DFT results

crystal, space group, case, theory, result
InMnVF6, P312, "neutral Mn interstitial, 27-atom cell", HSE, theoretical widest band gap in the vicinity of the Fermi level 2.328 eV; theoretical energy gap between occupied and unoccupied states 0.000 eV; net spin magnetisation per cell 28 μ_B; highest spin moment of any atom 4.655 μ_B
Ag₂BiK₄Sb, Amm2, "neutral Ag monovacancy, 32-atom supercell", HSE, theoretical widest band gap in the vicinity of the Fermi level 0.911 eV; theoretical energy gap between occupied and unoccupied states 0.000 eV